Computed values

Calculations on a vacuum-separated Hf$_{0.5}$Zr$_{0.5}$O$_{2}$ (110) slab containing 8 cation planes and constructed from the tetragonal structure (space group P42/nmc) (hkl for a 3.6 × 3.6 × 5.2 Å cell, Hf/Zr planes alternating, 2 × (O → 2 F) per face per 26 Å²) with r²SCAN on r²SCAN+rVV10 geometries (remark: not checked against measurements; the bare film is only metastable; it may have no barrier to the lower form; only metastable) yield a reaction energy relative to the bare film per O replaced by 2 F, consuming HF and releasing H$_{2}$O (negative if favorable) of -2.720 eV.
With one-shot HSE06 on r²SCAN+rVV10 orbitals and geometries, we obtain for a free-standing (100) film of 6 cation layers cut from antipolar orthorhombic (Pbca) ZrO2 (indexed on a 10.1 × 5.3 × 5.1 Å cell, with 4 H2O taken up on each face per 27 Å² cell) (remark: the same calculation in r2SCAN+rVV10 missed its lab check; the bare film is only metastable) a ΔE$_{ads}$ per H$_{2}$O vs. the bare slab (exothermic if negative) of -0.996 eV.